formula  functional  remark  standard deviation over sites beside voids of the lowest single-hop barrier (charge 0, O2 moves to another place) [eV]
O₂ interstitial in melt-quenched amorphous InGaZnO₄ (quench rate: 270 K/ps)  HISS  a learned potential made the glass; not checked against measurements; it may sooner change its charge at most sites; a lower hop is often missed; one hop doesn't show how mobile it is  1.65